Simulation summary

Calculations on the reaction NiCp2* → Ni(cyclo[CCHCHCHCH])(Cp)* + H* on Ni/Si-terminated NiSi(111) precovered with 1.9 (Cp) per nm² (in-plane cell area 1.54 nm²) with RPBE//rev-vdW-DF2 (remark: any barrier to entering the layer is left out) yield an energy of the activated complex relative to the reactant in the gas phase of 1.09 eV.
With optB88-vdW//rev-vdW-DF2, we obtain for the reaction HCl* → Cl* + H* on Si-terminated tetragonal MoSi2(112) precovered with 9.7 N per nm² (1.24 nm² cell) (remark: the same calculation in rev-vdW-DF2 missed its lab check on clean surfaces' barriers; the layer has a lower arrangement that the search missed; the barrier may be too high, as the path starts above the reactants' lowest state; the surface itself rearranges; may include a further rebuilding of the surface) an energy of the activated complex relative to the reactant in the gas phase of 0.11 eV and a change in transition-state energy from the clean surface, with both energies relative to the gas of 0.16 eV.
Calculations on the transfer of one chlorine atom from ScCl$_3$* to the surface, leaving ScCl$_2$*, on Al/Sc-terminated Al$_3$Sc(111) at an initial coverage of 16.4 Al* per nm² (in-plane cell area 1.16 nm²) with RPBE//rev-vdW-DF2 (remark: the barrier may be too high, as the path starts above the reactants' lowest state; the surface itself rearranges; the layer rearranges into a lower form than its reference) yield an energy of the activated complex relative to the reactant in the gas phase of -0.82 eV and a change in transition-state energy from the clean surface, with both energies relative to the gas of 0.29 eV.
With optB88-vdW//rev-vdW-DF2, we obtain for the reaction Mo(N(CH3)2)4* → Mo(N(CH3)2)3* + N(CH3)2* on Mo(110) precovered with 9.1 NH per nm² (in-plane cell area 1.75 nm²) (remark: the same calculation in rev-vdW-DF2 missed its lab check on clean surfaces' barriers; the barrier may be too high, as the path starts above the reactants' lowest state; the layer rearranges into a higher form than its reference, and a lower one may exist) an energy of the activated complex relative to the reactant in the gas phase of -0.61 eV and a change in transition-state energy from the clean surface, with both energies relative to the gas of 3.32 eV.
With RPBE//rev-vdW-DF2, we obtain for *SiF$_3$CH$_3$ → *SiF$_2$CH$_3$ + *F on Mo$_3$Si(110) (Si-terminated) an energy of the activated complex relative to the reactant in the gas phase of 1.28 eV.
Calculations on the reaction Ru(dmbd)(CO)3* → Ru(CO)3* + dmbd* on Ru(0001) precovered with 0.6 dmbd per nm² (1.59 nm² cell, dmbd: 2,3-dimethylbutadiene) with optB88-vdW//rev-vdW-DF2 (remark: the same calculation in rev-vdW-DF2 missed its lab check on clean surfaces' barriers; DFT didn't follow the whole path) yield an energy of the activated complex relative to the reactant in the gas phase of -2.35 eV.
Calculations on the reaction TaCp(CO)4* → Ta(CO)4* + (Cp)* on Si-terminated TaSi2(10-12) with RPBE//rev-vdW-DF2 (remark: the surface itself rearranges; DFT didn't follow the whole path) yield an energy of the activated complex relative to the reactant in the gas phase of 2.14 eV.
With optB88-vdW//rev-vdW-DF2, we obtain for the reaction Zn(Me-amd)(C2H5)* → Zn(Me-amd)* + C2H5* on Cu(111) (Me-amd: N,N'-dimethylacetamidinate) (remark: the same calculation in rev-vdW-DF2 missed its lab check; only an estimate, as no saddle converged; a reactant or product has no intact minimum) an energy of the activated complex relative to the reactant in the gas phase of -1.10 eV.
With RPBE//rev-vdW-DF2, we obtain for SiH$_2$Cl$_2$(ads) → SiHCl$_2$(ads) + H(ads) on Si-terminated RhSi(011) (MnP type, axes b < a < c) an energy of the activated complex relative to the reactant in the gas phase of 0.26 eV.
Calculations on the reaction Zn(C2H5)(hfac)* → Zn(C2H5)* + hfac* on Rh(111) (hfac: hexafluoroacetylacetonate) with RPBE//rev-vdW-DF2 yield an energy of the activated complex relative to the reactant in the gas phase of 0.14 eV.
With r²SCAN+rVV10//rev-vdW-DF2, we obtain for bond cleavage in adsorbed SiCl$_3$N(C(CH$_3$)(NCH(CH$_3$)$_2$))(CH(CH$_3$)$_2$) yielding the adsorbates iPr-amd and SiCl$_3$ on silicon-terminated NiSi$_2$(111) (iPr-amd: N,N'-diisopropylacetamidinate) (remark: the same calculation in rev-vdW-DF2 missed its lab check; the saddle is mainly another motion than the bond's breaking) an energy of the activated complex relative to the reactant in the gas phase of 0.36 eV.
Calculations on the splitting of surface-bound SiH$_3$N(C(CH$_3$)(NCH$_3$))(CH$_3$) into surface-bound SiH$_2$N(C(CH$_3$)(NCH$_3$))(CH$_3$) and one hydrogen adatom on the (0001) face of cobalt with r²SCAN+rVV10//rev-vdW-DF2 (remark: the same calculation in rev-vdW-DF2 missed its lab check; it probably has a faster way to split; only an estimate, as no saddle converged; a reactant or product has no intact minimum) yield an energy of the activated complex relative to the reactant in the gas phase of -0.41 eV.
With rev-vdW-DF2, we obtain for the reaction SiH3Cl* → SiH3* + Cl* on Si-terminated C54-TiSi2(111) precovered with 10.3 Cl per nm² (1.36 nm² cell) (remark: this method missed its lab check on clean surfaces' barriers; the layer has a lower arrangement that the search missed; the barrier may be too high, as the path starts above the reactants' lowest state; the surface itself rearranges; counts from the reactant's rearranged layer; the top may be too high, as its layer is in a higher form than the reactant's; may include a further rebuilding of the surface) an energy of the activated complex relative to the reactant in the gas phase of 2.01 eV.
Calculations on dissociation of adsorbed C$_2$H$_6$ into 2 adsorbed CH$_3$ on the Si-terminated NbSi$_2$(10$\bar{1}$2) surface with RPBE//rev-vdW-DF2 yield an energy of the activated complex relative to the reactant in the gas phase of 2.59 eV.
With RPBE//rev-vdW-DF2, we obtain for the reaction CH3CCH* → CH2CCH* + H* on Al-terminated RuAl(100) an energy of the activated complex relative to the reactant in the gas phase of 0.62 eV.
With r²SCAN+rVV10//rev-vdW-DF2, we obtain for the reaction AlFI2* → AlFI* + I* on Al/Rh-terminated RhAl(110) (remark: the same calculation in rev-vdW-DF2 missed its lab check) an energy of the activated complex relative to the reactant in the gas phase of -3.23 eV.
With RPBE//rev-vdW-DF2, we obtain for the elementary step AlH$_2$Cl* + * → AlH$_2$* + Cl* on Ir(111) (remark: the barrier may be far too high, as the path may not begin at the reactant's lowest pose) an energy of the activated complex relative to the reactant in the gas phase of -1.87 eV.
Calculations on the reaction Al(hfac)I2* → Al(hfac)I* + I* on Al-terminated θ-CuAl2(001) (hfac: hexafluoroacetylacetonate) with rev-vdW-DF2 (remark: this method missed its lab check; an earlier saddle may be higher; the top lies below the separated reactants or products) yield an energy of the activated complex relative to the reactant in the gas phase of -3.03 eV.
Calculations on the reaction Ni(CH2CHCH2)(Cp)* → Ni(cyclo[CCHCHCHCH])(CH2CHCH2)* + H* on Al/Ni-terminated NiAl(110) with RPBE//rev-vdW-DF2 yield an energy of the activated complex relative to the reactant in the gas phase of 1.50 eV.
With RPBE//rev-vdW-DF2, we obtain for the reaction SiCl2(CH3)2* → SiCl2CH3* + CH3* on W(110) (remark: a lower path, on which other bonds change too, may exist) an energy of the activated complex relative to the reactant in the gas phase of 1.58 eV.
Calculations on scission of chemisorbed CH$_3$CH$_2$CH$_2$CH$_3$ into adsorbed CH$_3$CH$_2$CH$_2$CH$_2$ and adsorbed H on CsCl-type RuSi(110) with Ru/Si termination with RPBE//rev-vdW-DF2 yield an energy of the activated complex relative to the reactant in the gas phase of 1.61 eV.